Simulation summary

With DFT (PBEsol), we obtain for trigonal In$_{3}$LaN$_{6}$Sc$_{2}$ in P3m1, #156 a Hill shear modulus of 88.77 GPa, an E$_{VRH}$ of 227.6 GPa, a C$_{11}$ of 305.5 GPa, a C$_{12}$ of 112.9 GPa and a C$_{13}$ of 99.62 GPa.